Calculated properties

## CuAlGe in No. 216, (110) face, t<sub>film</sub> = 6.1 Å
DFT (PBEsol) results
electron work function: 4.7 eV

## CaNiPN in P4/nmm, (100) surface, 9.0 Å film
DFT (PBEsol) results
surface formation energy: 1.4 J m-2

## MgHfNiZn in No. 216
DFT (PBEsol) results
formation energy from the elements: -0.3 eV per atom

## CoCu<sub>7</sub> in No. 139, neutral cobalt-on-copper antisite defect (site 3 of 3), 32-atom supercell, Cu-rich conditions
DFT (r2SCAN) results
remark: doubtful: the run may have ended in a false, metastable or unconverged electronic or spin state
formation energy E<sub>f</sub>: 0.0 eV

## TaSe<sub>2</sub>, niobium substituting for tantalum in a sheet, 1 in every 12 substituted
DFT (PBEsol) results
remark: doubtful: a reported test of magnetic order or of stability may not show what is said of it
substitutional energy: -0.2 eV

## Sr<sub>3</sub>La<sub>3</sub>Si<sub>4</sub> in No. 5, neutral strontium-on-lanthanum antisite defect (site 1 of 2), supercell of 30 atoms
DFT (r2SCAN) results
N(E) within ~0.4 eV of E<sub>F</sub>: 0.620 states/eV per atom

## Y<sub>4</sub>Rh<sub>3</sub>Pt in No. 123, neutral rhodium vacancy (site 2 of 3), vs. pure elements, 32 atoms/cell
PET-MAD-S 1.6 (machine-learned potential) results
formation energy E<sub>f</sub>: 1.5 eV

## YCuSi in No. 194, zinc substituting for silicon, 1 in every 8 substituted
r2SCAN+SOC results
remark: doubtful: it includes the strain energy of another functional's geometry
substitutional energy: 1.4 eV

## B<sub>3</sub>Si in No. 74, rhodium substituting for silicon (site 1 of 2), 1 in every 8 substituted
DFT (r2SCAN) results
net μ<sub>spin</sub> per cell: 1 Bohr magnetons
largest on-site spin moment: 0.390 Bohr magnetons

## V<sub>2</sub>CdBr<sub>6</sub> in No. 12, 2D form, 1 ML
DFT (LDA) results
remark: not the ground state
IP: 4.5 eV

## In<sub>3</sub>Ga<sub>3</sub>Al<sub>2</sub>P<sub>8</sub> in No. 81, neutral phosphorus-on-gallium antisite defect (site 2 of 2), supercell of 32 atoms
r2SCAN+D3(BJ) results
theoretical HOMO-LUMO energy gap ΔE<sub>HL</sub>: 0.000 eV

## TlSe-type KInS2 in I4/mcm
PBEsol+D3 results
theoretical VBM–CBM gap: 2.1 eV

## KNa<sub>2</sub>YCl<sub>6</sub> in No. 146, tellurium substituting for chlorine (site 1 of 2), 1 in every 18 substituted
r2SCAN+D3(BJ)-ATM results
theoretical max. energy gap near E<sub>F</sub>: 2.968 eV
theoretical HOMO-LUMO energy gap ΔE<sub>HL</sub>: 0.787 eV

## Ca<sub>3</sub>Al<sub>2</sub>As<sub>4</sub> in No. 15, indium substituting for aluminum, 1 in every 8 substituted
hybrid DFT (HSE06) results
theoretical max. energy gap near E<sub>F</sub>: 1.726 eV
theoretical HOMO-LUMO energy gap ΔE<sub>HL</sub>: 1.726 eV

## dehydroxylated pyrophyllite (Al<sub>2</sub>Si<sub>4</sub>O<sub>11</sub>), 2D form, 2L
HSE06+D3 results
E<sub>vac</sub> − E<sub>CBM</sub>: 1.9 eV

## Ir<sub>7</sub>Ga in No. 225, mercury substituting for gallium, 1 in every 4 substituted
DFT (r2SCAN) results
remark: doubtful
N(E) within ~0.4 eV of E<sub>F</sub>: 0.764 states/eV per atom

## Np<sub>2</sub>Pd<sub>2</sub>In in No. 127, (100) face, t<sub>film</sub> = 7.5 Å
DFT (PBEsol) results
remark: not the ground state; doubtful
N(E) within ~0.2 eV of E<sub>F</sub>: 3.140 states/eV per atom

## Ag5Cu in Amm2, (010) surface, 7.0 Å film
DFT (r2SCAN) results
N(E) within ~0.2 eV of E<sub>F</sub>: 0.304 states/eV per atom

## In<sub>2</sub>GaPSb<sub>2</sub> in No. 119
HISS results
theoretical VBM–CBM gap: 0.6 eV

## Rb<sub>2</sub>MnCl<sub>6</sub> in No. 225
SCAN results
largest on-site spin moment: 2.940 Bohr magnetons

## KAg3Te2 in C2/m, (110) surface, 8.6 Å film
DFT (PBEsol) results
theoretical smallest valence-to-conduction band gap at the same k-point: 0.820 eV

## HfZrO in P3m1, (11-20) surface, 4.8 Å film
vdW-DF2 results
electron work function: 3.6 eV

## B2 CoSi, palladium substituting for cobalt, 1 in every 16 substituted
N12 results
N(E) within ~0.4 eV of E<sub>F</sub>: 0.731 states/eV per atom
spin polarization near the Fermi level: -28.87 %
largest on-site spin moment: 0.539 Bohr magnetons

## TaW<sub>6</sub> in No. 139, (100) face, t<sub>film</sub> = 4.8 Å
EAM (force field) results
surface formation energy: 2.9 J m-2